Simulation summary

| Compound | Space group | Case | Theory | Remark | Result |
|---|---|---|---|---|---|
| amorphous HfO2 with 6.7 OH/nm² | - | dichlorobis(cyclopentadienyl)hafnium adsorbed on a full inhibitor layer of butanethiol (bound by BuSH + OH* → C4H9S* + H2O; 3.3 per nm²), slab cell with a surface area of 1.19 nm² | transition-state theory on rev-vdW-DF2//r2SCAN+rVV10 | not checked against measurements; one patch of a glass that a learned potential made; with estimated vibrations | Arrhenius activation energy of molecular desorption at 250 °C 0.63 eV; base-10 logarithm of the rate constant for desorption of the intact molecule in s⁻¹ at 150 °C 10.2; base-10 logarithm of the rate constant for desorption of the intact molecule in s⁻¹ at 250 °C 11.6; base-10 logarithm of the rate constant for desorption of the intact molecule in s⁻¹ at 350 °C 12.6 |
| gas-phase reaction GaMe2(StBu) → GaMe2(SH) + Me2C=CH2 | - | - | transition-state theory on PBE0-D3(BJ) | not checked against measurements | log10 of the high-pressure-limit unimolecular rate constant k∞ in s⁻¹ at 200 °C -10.4; log10 of the high-pressure-limit unimolecular rate constant k∞ in s⁻¹ at 300 °C -6.0; log10 of the high-pressure-limit unimolecular rate constant k∞ in s⁻¹ at 400 °C -2.9 |
| CuAl2 | I4/mcm | free-standing 1.87 nm thick (101) film, 30 atomic layers, both faces Al-terminated and cut 0.34 Å above the next Cu layer, 300 K, current along [1-1-1], by projection on atomic spheres | r2SCAN | - | fraction of the ballistic conductance carried by layer 13 from the top (Al) 2.2 %; fraction of the ballistic conductance carried by layer 14 from the top (Cu) 5.8 %; fraction of the ballistic conductance carried by layer 15 from the top (Al) 2.4 % |
| polar Pca2₁ phase of Hf0.5Zr0.5O2 with 6.25 cat.% Pb and compensating vacancies on 3.12% of O sites | - | σ = 0, one Hf15Zr15Pb2O62 SQS supercell, coherent polarization reversal with polar/spacer layer exchange | r2SCAN | the same calculation in r2SCAN+rVV10 missed its lab check; real films switch at far lower fields | E_c (intrinsic, max. path slope, forward) 10.5 MV/cm; homogeneous-switching coercive field from the path's steepest slope, backward 3.7 MV/cm |
| gas-phase dissociative ionization e⁻ + C5Me5 → C9H12 (SMILES CC1=C(C)C(C)=C(C)[C]1) + CH3⁺ + 2 e⁻ | - | parent molecule: pentamethylcyclopentadienyl radical | PBE0-D3(BJ)//ωB97X-D3(BJ) | not checked against measurements | reaction threshold energy from thermochemistry at 0 K 14.44 eV |
| Ta(110) (clean surface) | - | reaction aniline → NHPh* + H* (by N-H scission), slab cell with a surface area of 1.23 nm² | rev-vdW-DF2//r2SCAN+rVV10 | not checked against measurements | adsorbed-product state energy with respect to the isolated reactants (with annealing of the surface) -4.36 eV |
| bare NiAl(110) | - | S atom (in F3S; bonded to 3 F, and to Ni of the surface) of reacted SF6 (split into F3S (on Ni) and 3 × F (on Al)), coverage 1.08 per nm² | r2SCAN ΔSCF on r2SCAN+rVV10 geometries | not checked against measurements; other products may be lower | S 2p3/2 binding energy shift relative to S bonded to 6 F in gas-phase SF6, with the work function of the adsorbate-free surface added -7.83 eV; initial-state contribution to ΔCEBE(S 2p3/2) w.r.t. S bonded to 6 F in an isolated SF6 molecule, with the work function φ of the adsorbate-free slab added -3.12 eV; S 2p3/2 binding-energy shift due to final-state effects, relative to sulfur bonded to 6 fluorine atoms in gaseous SF6, after adding the work function of the surface without adsorbates -4.71 eV |
| wurtzite GaN containing 16.7 at.% erbium relative to total cations | - | stress-free, single Ga40Er8N48 special quasirandom structure, collective polarization reversal through the hexagonal-BN-like intermediate | r2SCAN+rVV10 | this method missed its lab check; real films switch at far lower fields | E_c (intrinsic, max. path slope, forward) 30.8 MV/cm; homogeneous-switching coercive field from the path's steepest slope, backward 30.8 MV/cm |
| one Cd atom on a free-standing graphene membrane with an O-substituted one-ring nanopore (6 C atoms missing, 6 rim atoms replaced by O) | - | - | HSE06+rVV10 on r2SCAN+rVV10 geometries | not checked against measurements | energy barrier for passing through the monolayer from the landing site 0.70 eV |
| amorphous SiO2 with 4.1 OH groups/nm² | - | C atom (in a molecule with no bond to the surface; bonded to 2 H and 2 C; 1.3 Å below the adsorbate-free surface's top heavy atom) of intact adsorbed BuSH, adsorbed at an areal density of 0.69/nm² | HSE06 ΔSCF on r2SCAN+rVV10 geometries | its lab check passed, but had no case like this; one small patch, and a learned potential made the glass; the surface is metastable, as it has a lower form | C 1s XPS binding energy referred to the vacuum level of the surface before adsorption and calibrated to a single measured peak 289.88 eV |
| aluminum chloride AlCl3 | C2/m | - | rev-vdW-DF2 | - | shortest Al-Cl interatomic distance 2.336 Å; minimum Cl-Cl distance 3.161 Å |
| α-Al2O3 | R-3c | interstitial Cu, charge +3, spin 1, about S6 symmetry, nucleus: Cu with 6 O at 1.92 Å, part of the defect and with the most spin | r2SCAN on HSE06 geometries | - | local spin population from Voronoi analysis 0.945 electrons |
| a-InGaZnO4 obtained at a quenching rate of 270 K ps⁻¹ | - | O atom (bonded to 2 Ga and 1 Zn at 1.79 to 2.01 Å), non-defective cell, melt-quench realization 2 | HSE06 on r2SCAN geometries | such values missed their lab check; a learned potential made the glass; the sign means little, as η is near 1 | ¹⁷O quadrupole coupling constant (C_Q) 5.20 MHz |
| intermetallic Al3Sc | Pm-3m | Ga substituting for Sc at the (111) coherent twin boundary, reflection twin, referenced to its site in the bulk | r2SCAN (VASP) | not checked against measurements | E_site at d = 0.0 Å from the fault center (next to 12 Al) -0.138 eV; E_site at d = 2.3 Å from the fault center (next to 12 Al) -0.171 eV; E_site at d = 4.7 Å from the fault center (next to 12 Al) 0.020 eV |
| reaction SiH(OSiH3)(g) + e⁻ → Si(OSiH3)⁻(g) + H(g) | - | - | PBE0-D3(BJ)//ωB97X-D3(BJ) | not checked against measurements | reaction threshold energy from thermochemistry at 0 K 2.11 eV |
| beta-Ga2O3 | - | nitrogen-vacancy pair (N_O–Va_Ga), charge +3, spin 1/2, on the Ga site with 4 O at a mean 1.84 Å and the O site with 3 Ga at a mean 1.91 Å, about Cs symmetry, nucleus: Ga with 5 O at 1.89 to 2.03 Å, 3.27 Å from the atom with the most spin, mean of 2 alike | DD-PBE0 on HSE06 geometries | - | C_Q(⁶⁹Ga) 18.8 MHz; local spin population from Voronoi analysis 0.002 electrons |